* MgPd4Zn2Ga (P4/mmm), neutral Pd vacancy, 32-atom cell: r²SCAN+rVV10 average DOS within approximately ±0.4 eV of the Fermi level 0.310 states/eV per atom
* Cs2KRhCl6 (Fm-3m, No. 225), neutral Cl vacancy, simulation box of 40 atoms: DFT (PBEsol) net magnetic moment of the simulation cell (spin only) 1 μB, largest local spin magnetic moment μ_spin 0.628 μB
* Ga2Al2PSb3(010) surface (Cm, No. 8), slab thickness = 10.5 Å: HSE06 hybrid DFT calculated minimum vertical band gap 1.487 eV
* CoNiCu3(11-20) surface (R3m, No. 160), slab thickness = 5.0 Å: HSE06 hybrid DFT total magnetic moment per atom 0.57 Bohr magnetons per atom
* Ti6Rh7Al16 (Fm-3m, No. 225), neutral antisite Al on the Rh sublattice (site 1 of 2), 29-atom simulation cell, with respect to the elemental phases: DFT-LDA (remark: doubtful: it includes the strain energy of another functional's geometry) formation energy E_f 2.79 eV
* SrLa2S2F4 (I4/mmm), Te substituting for S, 1 in 8: HSE06 hybrid DFT energy of substitution 1.87 eV
* NiMoF6 (R-3, No. 148), neutral H in an interstitial position, simulation box of 32 atoms: r2SCAN meta-GGA largest displacement of a host atom 0.316 angstrom
* MgZnGeO4 (Imma): GAM (remark: doubtful: it includes the strain energy of another functional's geometry) formation energy -1.69 eV per atom
* Ba3SrNb2O9 (P-3m1), Cs substituting for Ba (12-fold site), 1 in 9: HSE06 hybrid DFT (remark: doubtful: it includes the strain energy of another functional's geometry) energy of substitution 5.83 eV
* HfMoSn3Se10 (Cm, No. 8), 2D sheet, thickness 1 layer: r²SCAN+rVV10+SOC (remark: doubtful: it includes the strain energy of another functional's geometry) formation energy -0.54 eV per atom
* CrGa2Sb2(010) surface (Ibam, No. 72), slab thickness = 11.7 Å: DFT (PBEsol) surface energy σ 0.46 J/m²
* NaBeP(101) surface (P4/nmm, No. 129), slab thickness = 13.0 Å: HSE06 hybrid DFT surface energy σ 0.80 J/m²
* Al4Si (I4/m), (001) surface, 14.1 Å film: HSE06 hybrid DFT calculated bandgap 0.00 eV
* RuPtNi2(110) surface (P4/mmm, No. 123), slab thickness = 5.6 Å: DFT-LDA (remark: doubtful: it includes the strain energy of another functional's geometry) surface energy σ 2.89 J/m²
* Ag2MnCr2S6 (C2/m, No. 12): HSE06 hybrid DFT lattice parameter a 6.065 angstrom, lattice parameter b 10.48 angstrom, c 7.377 angstrom, volumetric mass density 4.097 g/cm^3, average nearest-neighbor distance ⟨d_NN⟩ 2.366 angstrom, lattice parameter β (conventional cell) 101.3 deg
* Fe2Co3Ge (P-3m1, No. 164): PET-OMat-S (machine-learned potential) VRH shear modulus G 72.35 GPa, aggregate Young's modulus Y (VRH) 189.9 GPa, elastic stiffness c11 293.4 GPa, elastic stiffness c12 115.5 GPa, elastic stiffness c13 97.97 GPa, elastic stiffness c33 309.4 GPa